DFT results

crystal & system & theory & remark & ground-state partial charge on Ir from Bader analysis [e] & Bader charge on Ir in the core-hole state, including the charge of the hole [e] \\
\hline
Ir(111) with one fcc-bound O atom per four top-layer Ir atoms (2×2 periodicity) & surface Ir atom (bonded to 9 Ir, and to Cl of the adsorbate; 1.2 Å below the adsorbate-free surface's top heavy atom) beside intact adsorbed SiH3Cl, adsorption density 0.98 nm⁻² & r²SCAN on r²SCAN+rVV10 geometries & at best metastable, as a reacted form is lower & 0.03 & -0.13 \\